Computed values

CoPtCu2 (I4/mmm) was studied in EAM (force field), where its shear modulus (Hill average) equals 52.68 GPa, its Young's modulus (Hill average) equals 143.8 GPa, its elastic constant C11 equals 214.7 GPa, its elastic constant C12 equals 169.8 GPa, its elastic constant C13 equals 156.4 GPa and its elastic constant C33 equals 206.7 GPa.